| Compound | Space group | System | measured | Functional | Remark | Result |
|---|---|---|---|---|---|---|
| reaction SiH3N(CH3)2* → N(CH3)2* + SiH3* on Co/Si-terminated CoSi(100) precovered with 3.2 Me-amd per nm² | - | 1.56 nm² cell, Me-amd: N,N'-dimethylacetamidinate | - | harmonic transition-state theory on r²SCAN+rVV10//rev-vdW-DF2 | the same calculation in rev-vdW-DF2 missed its lab check on clean surfaces' barriers; it may split as it lands; the layer has a lower arrangement that the search missed; the energy of spin polarization is rev-vdW-DF2's; only an estimate, as no saddle converged; the slab's lower magnetic state isn't used; may be too fast, as any rise to the separated fragments isn't counted | log10 of the rate constant of the forward reaction in s⁻¹ at 200 °C -7.4; log10 of the rate constant of the forward reaction in s⁻¹ at 300 °C -3.7; log10 of the rate constant of the forward reaction in s⁻¹ at 400 °C -1.1 |
| Cl occupying Mo sites at the coincidence-lattice interface of tetragonal MoSi$_{2}$(110) against N-terminated TaN(0001) (WC structure) | - | solute coverage 1 atom per 0.71 nm², 4:9 coincidence cell, 0.1° rotation, TaN strained 2.8% and 2.5% | - | RPBE | not checked against measurements; an idealized interface, with no sites tried inside the TaN | energy of the solute at its most stable segregation site minus that on a substitutional site in bulk MoSi$_{2}$ -4.29 eV |
| titanium trialuminide | I4/mmm | I bound to the Ti vacancy, 3 Ti and 9 Al around I, one Al hop giving V_Al + Al_Ti, vacancy E$_{f}$ included, relative to I in I2(g) and removed Ti in its elemental phase | - | r²SCAN | not checked against measurements | heat of solution without zero-point correction 4.71 eV; E$_{sol}$ (with ZPE) 4.73 eV |
| wurtzite zinc(II) oxide | - | complex formed by an Al-on-Zn substitution and an Ag-on-Zn substitution (AlZn–AgZn), charge 0, C1 symmetry, local vibrational mode: the highest of 8, mainly a stretch of O-Al | - | RPBE at r²SCAN's lattice | its lab check passed, but had no case like this | harmonic vibrational wavenumber 769 1/cm |
| a-In-Ga-O (cation ratio In:Ga = 1:5) | - | O atom (bonded to 3 Ga; 2.48 Å from the defect) at an O vacancy holding two H (charge 0; as two H on metals; the missing O was bonded to 1 In and 2 Ga; nearest metals Ga at 2.0 Å, In at 2.0 Å, Ga at 2.4 Å, Ga at 3.0 Å and Ga at 3.2 Å) | - | r²SCAN | not checked against measurements; a learned potential made the glass; with the core hole its sign may differ | O 1s BE shift (initial state only) vs. mean O BE of the defect-free film 0.23 eV; ΔE$_{B}$(O 1s, initial state) with respect to the same site in the defect-free cell 0.26 eV |
| C diffusion along the coincidence interface of Rh(111) with bcc Ta(110) | - | matched at 6:5 surface cells, rotated by 19.5°, Ta strained by -0.4% and -2.4% | - | r²SCAN | this method missed its lab check; an idealized interface; the defect probably lies lower away from the interface | E(C_i) − E(most stable C state there) 0.00 eV |
| reaction Ti(C$_{6}$H$_{6}$)$_{2}$* → Ti(C$_{6}$H$_{6}$)* + C$_{6}$H$_{6}$* on Si-terminated C54-TiSi$_{2}$(111) precovered with 8.8 Cl per nm² | - | 1.82 nm² surface supercell | - | harmonic transition-state theory on optB88-vdW//rev-vdW-DF2 | the same calculation in rev-vdW-DF2 missed its lab check on clean surfaces' barriers; the layer has a lower arrangement that the search missed; the barrier may be far too high, as the path may not begin at the reactant's lowest pose; the surface itself rearranges; the layer rearranges into a higher form than its reference, and a lower one may exist; may include a further rebuilding of the surface; any barrier to entering the layer is left out; DFT didn't follow the whole path; may be too fast, as any rise to the separated fragments isn't counted | common logarithm of the reaction probability per surface collision from the gas phase at 300 °C, layer blocking not included 0.0 |
| hydroxylated α-Al$_{2}$O$_{3}$(0001) surface with 15.3 bridging OH groups per nm² | - | O atom (in C5CrO5; bonded to C; 2.7 Å above the adsorbate-free surface's top heavy atom; one of 4 alike) of the adsorbed product of the step Cr(CO)6 → Cr(CO)5* + CO, adsorption density 0.73 nm⁻² | - | PBEsol ΔSCF on r²SCAN+rVV10 geometries | not checked against measurements; the product may have lower forms | ΔBE(O 1s) vs. O bonded to C in Cr(CO)$_{6}$(g) -2.14 eV |
| ordered Ga$_{0.875}$Al$_{0.125}$As | F-43m | interstitial Mn (Mn$_{\mathrm{i}}$), ordered alloy | - | r²SCAN with HSE06 band edges | a lower state may be missing | 0–0 transition energy for hole capture starting from charge state +1 0.94 eV; E$_{rel}$ (h⁺ capture at q = +1) 0.51 eV; PL band width W(300 K) for hole capture by the +1 state 0.39 eV |
| amorphous Ga-Zn oxide (Ga:Zn = 5:1) | - | O atom (neighbours Ga at 1.83 Å (which has 4 O), Ga at 1.92 Å (4 O), Ga at 1.96 Å (5 O), Zn at 2.39 Å (5 O); 3.71 Å from the defect) at an O vacancy (charge +2; the missing O was bonded to 3 Ga; nearest metals Ga at 1.9 Å, Ga at 2.6 Å, Ga at 2.8 Å, Ga at 3.0 Å and Ga at 3.0 Å) | - | r²SCAN ΔSCF | not checked against measurements; a learned potential made the glass; includes a lasting rearrangement of the glass; without the cell's charged background, about 0.2 eV higher per unit of positive charge | ΔBE(O 1s) relative to the O mean in the defect-free film 0.42 eV |
| cobalt metal | P6$_{3}$/mmc | (20-21) surface plane, unreconstructed stepped surface, (10-10) terraces with closely spaced top two planes, PBEsol minimum-energy edge termination with 8-fold coordinated Co as its least coordinated atom | Co (phase not stated): work function = 5 eV (clean surface in vacuum) | r²SCAN+rVV10 on rescaled PBEsol geometries | not checked against measurements | work function 4.82 eV |
| the gas-phase ligand exchange Cu(Me-amd) + BH3 → CuH + BH2N(C(CH3)(NCH3))(CH3) | - | Me-amd: N,N'-dimethylacetamidinate | - | ωB97X-D3(BJ) | - | S(products) − S(reactants) at 298 K and 1 bar -11.7 J/(mol K) |